Simulation summary

When InGa2P3 [C2/m] is calculated with rMS-RPBEl (remark: doubtful: it includes the strain energy of another functional's geometry), the formation enthalpy is -0.19 eV atom⁻¹.
We ran r2SCAN+D3(BJ) on Ag6SiSO8 [I41/amd] and found that its formation enthalpy is -1.09 eV atom⁻¹.
We ran HSE06 on AgCuIn$_{2}$TeS$_{3}$ [No. 8] (remark: doubtful: it includes the strain energy of another functional's geometry) and found that its formation enthalpy is -0.51 eV atom⁻¹.
When MgPb$_{3}$S$_{2}$Se$_{2}$ [No. 166] is calculated with PET-OMat-S (machine-learned potential), the formation enthalpy is -0.71 eV atom⁻¹.
When TaMnTe$_{2}$ [No. 14] is calculated with rVV10, the formation enthalpy is -0.17 eV atom⁻¹.
When an isolated sheet of Sb$_{6}$S$_{2}$Se$_{2}$Te$_{5}$ [No. 12] (1-layer) is calculated with rVV10, the formation enthalpy is -0.11 eV atom⁻¹.
When ordered CaTa$_{1.5}$Nb$_{0.5}$Ru$_{3}$ [No. 107] is calculated with AM05 (remark: doubtful: it includes the strain energy of another functional's geometry), the formation enthalpy is -0.23 eV atom⁻¹.
When KLi$_{2}$Sb [No. 59] is calculated with r2SCAN, the formation enthalpy is -0.69 eV atom⁻¹.